Calculated properties

With r2SCAN, we obtain for MgB2C (Cmmm) (spin-orbit: if heavy) a resistivity at 300 K of a square wire 8 nm wide in r2SCAN, with any correction for spin-orbit coupling of 22.2 μΩ cm.
Calculations on Nb3TcSi8 (C222) (spin-orbit: if heavy) with r2SCAN yield a resistivity at 300 K of a square wire 8 nm wide in r2SCAN, with any correction for spin-orbit coupling of 166.8 μΩ cm.
Calculations on CuAl4 (I4/m) (spin-orbit: if heavy) with r2SCAN yield a resistivity at 300 K of a square wire 8 nm wide in r2SCAN, with any correction for spin-orbit coupling of 12.7 μΩ cm.
With r2SCAN, we obtain for Sc3AsSe2 (R-3m) (spin-orbit: if heavy) a resistivity at 300 K of a square wire 8 nm wide in r2SCAN, with any correction for spin-orbit coupling of 45.0 μΩ cm.
Calculations on magnesium aluminum oxide (Mg3Al13O2) (P-3m1) (spin-orbit: if heavy) with r2SCAN yield a resistivity at 300 K of a square wire 8 nm wide in r2SCAN, with any correction for spin-orbit coupling of 9.9 μΩ cm.
Calculations on Sc2MgTiB4N2 (R-3m) with r2SCAN yield a resistivity at 300 K of a square wire 8 nm wide in r2SCAN, with any correction for spin-orbit coupling of 25.7 μΩ cm, a Drude lifetime of the electrons at 300 K in r2SCAN, with any correction for spin-orbit coupling of 23.3 fs, a phonon-limited resistivity at 77 K by Ziman's formula in r2SCAN, with any correction for spin-orbit coupling of 0.59 μΩ cm, a plasma energy in r2SCAN, with any correction for spin-orbit coupling of 3.20 eV, a rise of the phonon-limited resistivity with temperature at 300 K of 0.536 % per K and a ratio of the highest to the lowest resistivity by direction in r2SCAN, with any correction for spin-orbit coupling of 16.77.
Calculations on copper beryllium boride (CuBe7B2) (P4mm) (spin-orbit: if heavy) with r2SCAN yield a resistivity at 300 K of a square wire 8 nm wide in r2SCAN, with any correction for spin-orbit coupling of 17.0 μΩ cm.
Calculations on Nb2BAs (P6_3/mmc) (spin-orbit: if heavy) with r2SCAN yield a resistivity at 300 K of a square wire 8 nm wide in r2SCAN, with any correction for spin-orbit coupling of 35.5 μΩ cm.
Calculations on Nb4As3Se (P-6m2) (spin-orbit: if heavy) with r2SCAN yield a resistivity at 300 K of a square wire 8 nm wide in r2SCAN, with any correction for spin-orbit coupling of 26.3 μΩ cm.
Calculations on dicalcium nitride (R-3m) (spin-orbit: if heavy) with r2SCAN yield a resistivity at 300 K of a square wire 8 nm wide in r2SCAN, with any correction for spin-orbit coupling of 26.2 μΩ cm.
Calculations on calcium gallium nitride (CaGaN) (P4/nmm) (spin-orbit: if heavy) with r2SCAN yield a resistivity at 300 K of a square wire 8 nm wide in r2SCAN, with any correction for spin-orbit coupling of 21.1 μΩ cm.
With r2SCAN, we obtain for BaPdCu intermetallic (P-6m2) (spin-orbit: if heavy) a resistivity at 300 K of a square wire 8 nm wide in r2SCAN, with any correction for spin-orbit coupling of 20.9 μΩ cm.
Calculations on V8O (P42/mnm) with r2SCAN yield a resistivity at 300 K of a square wire 8 nm wide in r2SCAN, with any correction for spin-orbit coupling of 30.5 μΩ cm, a Drude lifetime of the electrons at 300 K in r2SCAN, with any correction for spin-orbit coupling of 9.4 fs, a phonon-limited resistivity at 77 K by Ziman's formula in r2SCAN, with any correction for spin-orbit coupling of 3.73 μΩ cm, a plasma energy in r2SCAN, with any correction for spin-orbit coupling of 3.59 eV, a rise of the phonon-limited resistivity with temperature at 300 K of 0.397 % per K and a ratio of the highest to the lowest resistivity by direction in r2SCAN, with any correction for spin-orbit coupling of 2.44.
With r2SCAN, we obtain for aluminum boride (Al2B3) (R-3m) a resistivity at 300 K of a square wire 8 nm wide in r2SCAN, with any correction for spin-orbit coupling of 15.8 μΩ cm, a Drude lifetime of the electrons at 300 K in r2SCAN, with any correction for spin-orbit coupling of 12.9 fs, a phonon-limited resistivity at 77 K by Ziman's formula in r2SCAN, with any correction for spin-orbit coupling of 0.42 μΩ cm, a plasma energy in r2SCAN, with any correction for spin-orbit coupling of 7.50 eV, a rise of the phonon-limited resistivity with temperature at 300 K in r2SCAN, with any correction for spin-orbit coupling of 0.486 % per K and a ratio of the highest to the lowest resistivity by direction in r2SCAN, with any correction for spin-orbit coupling of 1.75.
Calculations on Mg2Cu3Al intermetallic (R-3m) (spin-orbit: if heavy) with r2SCAN yield a resistivity at 300 K of a square wire 8 nm wide in r2SCAN, with any correction for spin-orbit coupling of 16.4 μΩ cm.
With r2SCAN, we obtain for yttrium scandium titanium boride (YScTi2B8) (P6/mmm) (spin-orbit: if heavy) a resistivity at 300 K of a square wire 8 nm wide in r2SCAN, with any correction for spin-orbit coupling of 18.6 μΩ cm.
With r2SCAN, we obtain for CoBe8Ga intermetallic (R3m) (spin-orbit: if heavy) a resistivity at 300 K of a square wire 8 nm wide in r2SCAN, with any correction for spin-orbit coupling of 39.6 μΩ cm.
Calculations on aluminum diboride (P6/mmm) (spin-orbit: if heavy) with r2SCAN yield a resistivity at 300 K of a square wire 8 nm wide in r2SCAN, with any correction for spin-orbit coupling of 12.5 μΩ cm.
Calculations on calcium lanthanum nitride (Ca2LaN2) (R-3m) with r2SCAN yield a resistivity at 300 K of a square wire 8 nm wide in r2SCAN, with any correction for spin-orbit coupling of 36.0 μΩ cm, a Drude lifetime of the electrons at 300 K in r2SCAN, with any correction for spin-orbit coupling of 58.2 fs, a phonon-limited resistivity at 77 K by Ziman's formula in r2SCAN, with any correction for spin-orbit coupling of 1.49 μΩ cm, a plasma energy in r2SCAN, with any correction for spin-orbit coupling of 2.29 eV, a rise of the phonon-limited resistivity with temperature at 300 K in r2SCAN, with any correction for spin-orbit coupling of 0.401 % per K and a ratio of the highest to the lowest resistivity by direction of 56.80.
With r2SCAN, we obtain for yttrium aluminum silicide (YAlSi) (Cmcm) (spin-orbit: if heavy) a resistivity at 300 K of a square wire 8 nm wide in r2SCAN, with any correction for spin-orbit coupling of 25.4 μΩ cm.
Calculations on Ti3C2O2 (R-3m) (spin-orbit: if heavy) with r2SCAN yield a resistivity at 300 K of a square wire 8 nm wide in r2SCAN, with any correction for spin-orbit coupling of 78.9 μΩ cm.
With r2SCAN, we obtain for CoRhGa6 intermetallic (Cmmm) (spin-orbit: if heavy) a resistivity at 300 K of a square wire 8 nm wide in r2SCAN, with any correction for spin-orbit coupling of 146.8 μΩ cm.
Calculations on Ca2YCu2Si2S (P6_3/mmc) with r2SCAN yield a resistivity at 300 K of a square wire 8 nm wide in r2SCAN, with any correction for spin-orbit coupling of 33.1 μΩ cm, a Drude lifetime of the electrons at 300 K in r2SCAN, with any correction for spin-orbit coupling of 15.1 fs, a phonon-limited resistivity at 77 K by Ziman's formula in r2SCAN, with any correction for spin-orbit coupling of 3.68 μΩ cm, a plasma energy in r2SCAN, with any correction for spin-orbit coupling of 3.40 eV, a rise of the phonon-limited resistivity with temperature at 300 K in r2SCAN, with any correction for spin-orbit coupling of 0.380 % per K and a ratio of the highest to the lowest resistivity by direction of 76.96.
With r2SCAN, we obtain for MoAlB MAB phase (Cmcm) (spin-orbit: if heavy) a resistivity at 300 K of a square wire 8 nm wide in r2SCAN, with any correction for spin-orbit coupling of 23.6 μΩ cm.
Calculations on BaCaAg4 intermetallic (P6/mmm) (spin-orbit: if heavy) with r2SCAN yield a resistivity at 300 K of a square wire 8 nm wide in r2SCAN, with any correction for spin-orbit coupling of 24.0 μΩ cm.
Calculations on ZrTi4C5 (R-3m) with r2SCAN yield a resistivity at 300 K of a square wire 8 nm wide in r2SCAN, with any correction for spin-orbit coupling of 47.5 μΩ cm, a Drude lifetime of the electrons at 300 K in r2SCAN, with any correction for spin-orbit coupling of 26.2 fs, a phonon-limited resistivity at 77 K by Ziman's formula in r2SCAN, with any correction for spin-orbit coupling of 0.67 μΩ cm, a plasma energy in r2SCAN, with any correction for spin-orbit coupling of 3.27 eV, a rise of the phonon-limited resistivity with temperature at 300 K of 0.538 % per K and a ratio of the highest to the lowest resistivity by direction in r2SCAN, with any correction for spin-orbit coupling of 1.33.
Calculations on Sc2AsSe (P4/mmm) (spin-orbit: if heavy) with r2SCAN yield a resistivity at 300 K of a square wire 8 nm wide in r2SCAN, with any correction for spin-orbit coupling of 29.2 μΩ cm.
With r2SCAN, we obtain for Mg2BC (R3m) (spin-orbit: if heavy) a resistivity at 300 K of a square wire 8 nm wide in r2SCAN, with any correction for spin-orbit coupling of 16.9 μΩ cm.
Calculations on magnesium titanium nitride (MgTi2N3) (Immm) (spin-orbit: if heavy) with r2SCAN yield a resistivity at 300 K of a square wire 8 nm wide in r2SCAN, with any correction for spin-orbit coupling of 33.1 μΩ cm.
With r2SCAN, we obtain for PdCuBe4 (F-43m) (spin-orbit: if heavy) a resistivity at 300 K of a square wire 8 nm wide in r2SCAN, with any correction for spin-orbit coupling of 19.3 μΩ cm.
With r2SCAN, we obtain for YZrPd6 intermetallic (P4/mmm) a resistivity at 300 K of a square wire 8 nm wide in r2SCAN, with any correction for spin-orbit coupling of 13.5 μΩ cm, a Drude lifetime of the electrons at 300 K of 48.9 fs, a phonon-limited resistivity at 77 K by Ziman's formula in r2SCAN, with any correction for spin-orbit coupling of 0.96 μΩ cm, a plasma energy in r2SCAN of 4.02 eV, a rise of the phonon-limited resistivity with temperature at 300 K in r2SCAN, with any correction for spin-orbit coupling of 0.360 % per K and a ratio of the highest to the lowest resistivity by direction in r2SCAN, with any correction for spin-orbit coupling of 1.12.
With r2SCAN, we obtain for molybdenum aluminum boride (Mo2Al3B2) (Cmmm) (spin-orbit: if heavy) a resistivity at 300 K of a square wire 8 nm wide in r2SCAN, with any correction for spin-orbit coupling of 21.1 μΩ cm.